When a polar Pca2_1 Hf0.5Zr0.5O2(111) slab between the (0001) faces of two ruthenium electrodes shorted together (6 cation planes thick, ordered alloy, hcp Ru strained to fit the film, abrupt single-domain model, polarization counted from cubic fluorite, with V in place of all the outermost cations and 1/2 O added for each outermost cation at its top interface) is calculated with RPBE on r²SCAN+rVV10 geometries (remark: not checked against measurements), the [E(P↑) − E(P↓)]/A is -0.37 J m⁻². We ran PBEsol with a finer k-mesh on r²SCAN+rVV10 geometries on a shorted FeCAP made of (001)-oriented Pca21 Hf0.5Zr0.5O2 and (111)-oriented, tantalum-terminated TaN electrodes (8 cation planes thick, ordered alloy, rock-salt TaN strained to fit the film, abrupt single-domain model, polarization counted from cubic fluorite, with 1/2 H added for each outermost cation at its top interface) (remark: not checked against measurements; an electrode reconstructed) and found that its [E(P↑) − E(P↓)]/A is -0.19 J m⁻². When a shorted FeCAP made of (001)-oriented Pca21 ZrO2 and (111)-oriented, titanium-terminated TiN electrodes (8 cation planes thick, rock-salt TiN strained to fit the film, abrupt single-domain model, polarization counted from cubic fluorite, with 1/2 O removed and 1/2 F added for each outermost cation at its top interface) is calculated with spin-polarized r²SCAN+rVV10 on geometries relaxed without spin (remark: not checked against measurements), the [E(P↑) − E(P↓)]/A is -0.28 J m⁻². We ran r²SCAN+rVV10 on a shorted FeCAP made of (001)-oriented Pca21 Hf0.5Zr0.5O2 and (100)-oriented, oxygen-terminated RuO2 electrodes (8 cation planes thick, ordered alloy, rutile RuO2 strained to fit the film, abrupt single-domain model, polarization counted from cubic fluorite, with 1 O added for each outermost cation at its top interface) (remark: not checked against measurements; an energy is sensitive to spin) and found that its [E(P↑) − E(P↓)]/A is -0.85 J m⁻².